LaHfO [Pbcm]; DFT (r2SCAN); density: 9.75 g/cm³; energy above competing phases: 28 meV/atom; cohesive energy: 6.40 eV/atom; states at Fermi level: 0.53 per eV per atom
Cr3OsO6F2 [Immm]; r2SCAN+rVV10; density: 6.47 g/cm³; energy above competing phases: 30 meV/atom; cohesive energy: 5.45 eV/atom